Calculated properties

Calculations on BaAg6Sn2 (space group P4/mmm, No. 123) with r2SCAN+rVV10 yield a density of 8.43 g/cm³, an energy above competing phases of 43 meV/atom, a cohesive energy of 3.34 eV/atom and a states at Fermi level of 0.28 per eV per atom.
With r2SCAN+rVV10, we obtain for LiTcSn4 (space group I4/mcm, No. 140) a density of 7.67 g/cm³, an energy above competing phases of -4 meV/atom, a cohesive energy of 3.83 eV/atom and a states at Fermi level of 0.54 per eV per atom.